First-principles data

Calculations on the band of the O-H stretch of hydrogen-bonded OH bonded to Si (the lower in wavenumber of 2 such; one mode per cell) at the reacting site after the step O-Hf(C5H5)(NMe2)2* → O-HfH(C5H5)(NMe2)* + MeN=CH2 (earlier: HfCp(NMe2)3 binds at O-H and loses NMe2 as HNMe2) on α-cristobalite SiO2(101) with 4.9 single silanols per nm² (1.6 nm² cell) with r2SCAN+rVV10 (remark: not checked against measurements; the product may have lower forms) yield an infrared intensity (per cell, field normal to the surface) of 43 km/mol.